Calculated properties

Q: What does HSE06 ΔSCF on r²SCAN+rVV10 geometries give for a V atom (in C3H8O3V; bonded to 3 O, and to O of the surface) of the adsorbed product of the step O-VO(OiPr)2* + H2O → O-VO(OH)(OiPr)* + iPrOH (earlier: VO(OiPr)3 binds at O-H and loses OiPr as iPrOH) on α-cristobalite SiO2(101) with 4.9 single silanols per nm² (coverage 0.61 per nm²) (remark: its lab check passed, but had no case like this; its calibration, in a metal, may not carry over; the product may have lower forms; less sure, as electrons probably drifted into a level that the hole pulls down; less sure for a transition metal in a compound)?
A: The V 2p3/2 BE (vs. E_vac of the adsorbate-free surface, one-point calibration to experiment) is 523.39 eV.